## hexagonal Ba₃NiO₉Ru₂ in No. 194
r²SCAN results
cell volume per atom: 13 Å3/atom

## Mn7O8 in C2
r2SCAN+U results
cell volume per atom: 13 Å3/atom

## SCl2 in P212121
r2SCAN+D4 results
cell volume per atom: 26 Å3/atom

## tetragonal Br₆Cs₂NaTe in No. 139
r2SCAN+rVV10 results
cell volume per atom: 37 Å3/atom